* intermetallic Ca<sub>3</sub>Ir<sub>2</sub>Zn<sub>3</sub> (Cmcm): r2SCAN 5d-projected electron count per Ir site in the occupied bands 8.8, E<sub>F</sub>-referenced center of mass of the occupied Ir 5d partial DOS -2.08 eV, 3d-projected electron count per Zn site in the occupied bands 10, E<sub>F</sub>-referenced center of mass of the occupied Zn 3d partial DOS -7.21 eV
* potassium thallium iridium oxide K<sub>2</sub>Tl<sub>2</sub>IrO<sub>6</sub> (C2/m): r2SCAN bulk modulus 66 GPa
* AlSbO4 (I41md): r2SCAN in-plane (ab) hole effective mass 1.3 m₀, hole mass parallel to the c-axis 1.9 m₀
* Sn4PoSe3 (Pm): r2SCAN+rVV10 calculated min. direct gap (incl. SOC) 0.56 eV
* intermetallic EuAu<sub>5</sub> (P6/mmm): r2SCAN average net Bader charge per Eu atom 1.49 e, average net Bader charge per Au atom -0.30 e
* intermetallic V<sub>2</sub>Rh<sub>5</sub>Pt<sub>5</sub> (C2/m): r2SCAN 3d-projected electron count per V site in the occupied bands 3.7, E<sub>F</sub>-referenced center of mass of the occupied V 3d partial DOS -2.52 eV, 4d-projected electron count per Rh site in the occupied bands 8.2, E<sub>F</sub>-referenced center of mass of the occupied Rh 4d partial DOS -2.92 eV, 5d-projected electron count per Pt site in the occupied bands 8.8, E<sub>F</sub>-referenced center of mass of the occupied Pt 5d partial DOS -4.07 eV
* intermetallic Fe<sub>3</sub>Pd<sub>12</sub>Al (P4/mmm): r2SCAN average volume of iron atoms by Bader partitioning 10.8 Å3, average volume of palladium atoms by Bader partitioning 15.9 Å3, average volume of aluminum atoms by Bader partitioning 7.3 Å3
* barium iron iridium oxide Ba<sub>2</sub>FeIrO<sub>6</sub> (P-3m1): r2SCAN+U d<sub>NN</sub>(Fe–O) 1.96 Å, d<sub>NN</sub>(Ir–O) 1.96 Å, d<sub>NN</sub>(Ba–O) 2.84 Å